Relaxed structures from a DFT study of a free-standing 1.13 nm thick (100) film of HfN (Fm-3m); 5 atomic layers

They can include metastable forms, forms that only their symmetry keeps from distorting, and reference structures, such as a clean host or a free molecule. Many lattices were held, and may come from another functional.

A bulk crystal (HfN), relaxed in PBEsol with the lattice free:
{"group": "Fm-3m", "cell": {"a": 4.486}, "sites": [["Hf", "4a", 0, 0, 0], ["N", "4b", 0, 0, 0.5]]}

A bulk crystal (HfN), relaxed in RPBE with the lattice free:
{"group": "Fm-3m", "cell": {"a": 4.555}, "sites": [["Hf", "4a", 0, 0, 0], ["N", "4b", 0, 0, 0.5]]}

A film (5 Hf and 5 N atoms), relaxed in PBEsol:
10
Lattice="3.1866 0 0 0 3.1866 0 0 0 24" pbc="T T F"
N 1.593 1.593 7.436
Hf 0 0 7.632
N 0 0 9.769
Hf 1.593 1.593 9.755
Hf 0 0 12
N 1.593 1.593 12
N 0 0 14.231
Hf 1.593 1.593 14.245
Hf 0 0 16.368
N 1.593 1.593 16.564

A film (5 Hf and 5 N atoms), relaxed in r2SCAN:
10
Lattice="3.1866 0 0 0 3.1866 0 0 0 24" pbc="T T F"
N 1.593 1.593 7.397
Hf 0 0 7.606
Hf 1.593 1.593 9.73
N 0 0 9.764
Hf 0 0 12
N 1.593 1.593 12
N 0 0 14.236
Hf 1.593 1.593 14.27
Hf 0 0 16.394
N 1.593 1.593 16.603
